DFT-r2SCAN run on amorphous In-Ga oxide (In:Ga = 3:1), In atom (bonded to 6 O at 2.08 to 2.32 Å), defect-free, quenched sample 7 (remark: such values missed their lab check, which had only other elements; a learned potential made the glass) finished: ¹¹⁵In quadrupolar coupling constant C_Q = -154 MHz, quadrupolar asymmetry = 0.23
PBEsol ΔSCF on r2SCAN+rVV10 geometries run on amorphous Al2O3 with 7.2 OH per nm², O atom (bonded to C and Ti, and to Al of the surface; O-C 1.44 Å, O-Ti 1.99 Å, O-surface Al 1.89 Å) of intact adsorbed Ti(OiPr)4, coverage 0.45 per nm² (remark: its lab check passed, but had no case like this; one small patch, and a learned potential made the glass; the surface is metastable, as it has a lower form; a bond of the surface opens) finished: BE(O 1s) relative to E_vac of the surface prior to adsorption (single-line experimental calibration) = 536.86 eV, O 1s core-level shift with respect to the substrate line = 0.81 eV
CCSD(T)//ωB97X-D3(BJ) run on gas-phase dissociative electron attachment e⁻ + ZrCpBr2 → ZrCpBr⁻ + Br (remark: not checked against measurements; a ground state's spin is unsure) finished: thermochemical threshold at 0 K = 3.62 eV
r2SCAN-D4//ωB97X-D3(BJ) run on gas-phase OA reaction Ru(cod)(CO)2 + Si2H6 ⟶ Ru(SiH3)2(cod)(CO)2, cod: 1,5-cyclooctadiene (remark: the same calculation in ωB97M-V missed its lab check on transition metals' reaction enthalpies) finished: reaction enthalpy ΔHr (298 K) = -145.5 kJ/mol